Computed values

Task: estimate the r²SCAN result for CrV₇O₁₂ in R3 (remark: the magnetic order is undecided).
Answer: largest atom-resolved magnetic moment 2.26 μB, μ0M 0.41 T, absolute spin polarisation at the Fermi level 100 % and E(lowest non-FM order) − E(FM) -24 meV per magnetic atom

Task: estimate the r²SCAN result for chromium dioxide in Pnma.
Answer: largest atom-resolved magnetic moment 1.80 μB, μ0M 0.75 T, absolute spin polarisation at the Fermi level 100 % and E(lowest non-FM order) − E(FM) 54 meV per magnetic atom
Measurements on CrO2 (rutile, P42/mnm) find a saturation magnetisation of 0.647 T (293 K).

Task: estimate the r²SCAN result for TiVCrAl in F-43m.
Answer: largest atom-resolved magnetic moment 3.17 μB, μ0M 0.00 T and E(lowest non-FM order) − E(FM) -584 meV per magnetic atom

Q: What does r²SCAN give for Nb₃VNi₂ in Fmm2?
A: The largest atom-resolved magnetic moment is 1.23 μB, the μ0M is 0.12 T, the absolute spin polarisation at the Fermi level is 3 % and the E(lowest non-FM order) − E(FM) is 13 meV per magnetic atom.